- a free-standing (001) film of 6 cation layers cut from monoclinic (P21/c) HfO2, with 1 × (O replaced by 2 Cl) on each face per 26 Å² cell: r2SCAN+rVV10 (remark: not checked against measurements) effective coordination number in cation layer 1 (counted from the surface, mean of both faces) 5.4, effective coordination number in cation layer 2 (counted from the surface, mean of both faces) 7.0, effective coordination number in cation layer 3 (counted from the surface, mean of both faces) 6.8
- a free-standing (010) film of 2 cation layers cut from polar orthorhombic (Pca21) Hf0.5Zr0.5O2, polar axis c, Hf and Zr in alternate planes, with 2 H2O taken up on each face per 27 Å² cell: r2SCAN+rVV10 (remark: not checked against measurements) effective coordination number in cation layer 1 (counted from the surface, mean of both faces) 6.7